GGA-PBEsol run on elemental iron (Fe) in Fm-3m, cubic, [111] axis strained uniaxially by +1% (remark: doubtful) finished: maximum spin magnetic moment on a single atom = 0.430 μB, strain energy = 1.705 meV per atom [experiment: unstrained Fe (fcc, Fm-3m): ordered moment = 0.7 μB (for Fe, metastable fcc phase)]
r²SCAN run on BaZnMnO4 in Fmm2, orthorhombic finished: maximum spin magnetic moment on a single atom = 2.732 μB
HSE run on double perovskite Ca2CoWO6, ferromagnetic order finished: maximum spin magnetic moment on a single atom = 2.722 μB
HSE run on NaCrTe2 in P-3m1 finished: maximum spin magnetic moment on a single atom = 3.363 μB